Calculated properties

a-InGaZnO4 at a low density of 4.75 g/cm³, O atom (neighbours Zn at 1.89 Å (which has 3 O), Ga at 1.92 Å (4 O), Ga at 2.13 Å (5 O), In at 2.22 Å (5 O); 1.81 Å from the defect) at an O vacancy (charge +2; the missing O was bonded to 1 In, 1 Ga and 2 Zn; nearest metals Zn at 2.0 Å, Ga at 2.1 Å, Zn at 2.1 Å, In at 2.9 Å and Zn at 3.1 Å), 1 eV broadening, energy scale calibrated to ZnO's measured peak; LAK with a full core hole on r2SCAN geometries (remark: not checked against measurements; a learned potential made the glass); O K-edge XANES peak height (absolute cross section, peak 1 of 5): 1.19 Mb; oxygen K-edge photoabsorption cross section at peak 2 of 5: 0.73 Mb; O K-edge NEXAFS cross section at the 3rd of 5 maxima: 0.74 Mb; O K-edge XAS intensity at the top of peak 4 of 5 (as a cross section): 0.70 Mb; O K-edge XAS intensity at the top of peak 5 of 5 (as a cross section): 0.46 Mb